Computed values

crystal & symmetry & case & theory & result \\
\hline
Rb2SbSeCl5 & I4mm & - & DFT-HSE06 & computed minimum direct energy gap 1.181 eV \\
W2CrSe4Te2 & P3m1 & - & DFT-HSE06 & computed minimum direct energy gap 1.196 eV \\
Rb2Al2Se3S & P1, #1 & at 4 GPa & AK13 & computed minimum direct energy gap 4.882 eV \\
C6I6 & P21/c & - & r2SCAN+D4+SOC & computed minimum direct energy gap 1.369 eV \\
Cd2SSe & R-3m, #166 & +1.5% shear strain between [1-100] and [11-20] & HSE12s & computed minimum direct energy gap 0.867 eV \\
Ba2Sr2Se3Te & Pmmm, #47 & -2% biaxial strain in the (001) plane & sX-LDA & computed minimum direct energy gap 2.074 eV \\
Cs2InSb & P21/m & +0.5% uniaxial strain along [010] & DFT-PBEsol & computed minimum direct energy gap 0.288 eV \\
BaAg2TiSSe3 & Cm, #8 & - & DFT-PBEsol & computed minimum direct energy gap 0.257 eV \\
Mg2SiS4 & P-3m1, #164 & -1% uniaxial strain along [11-20] & PBE0 & computed minimum direct energy gap 4.115 eV \\
SiF2O3S2 & P3121, #152 & - & HSE06+D3(BJ) & computed minimum direct energy gap 3.643 eV \\
C2H4N2S2 & P21/c, #14 & at 2 GPa & DD-r2SCANH & computed minimum direct energy gap 4.033 eV \\
C6H4N2O4 & P21/c & at 1.5 GPa & r2SCAN+D4 & computed minimum direct energy gap 2.564 eV \\
RbNa2AgO2 & I4/mmm, #139 & on the lattice of CsNa2AgO2 & DFT-HSE06 & computed minimum direct energy gap 3.584 eV \\
Hg3Zn5S6Te2 & P3m1, #156 & +1% uniaxial strain along [0001], other dimensions held & revPBE0 & computed minimum direct energy gap 1.228 eV; ΔE vs. the undeformed cell 0.855 meV/atom; σ_uniaxial (tensile > 0) 1.114 GPa \\
tetragonal LaVO4 & I41/amd & - & EV93 & computed minimum direct energy gap 3.358 eV \\
RbGaAsH & P63mc, #186 & on the lattice of RbAlAsH & DFT-HSE06 & computed minimum direct energy gap 1.839 eV; isotropic shear modulus μ (Hill approximation) 23.74 GPa; polycrystalline Young's modulus (Hill) 57.90 GPa; single-crystal elastic constant C11 79.52 GPa; single-crystal elastic constant C12 26.45 GPa; single-crystal elastic constant C13 15.03 GPa \\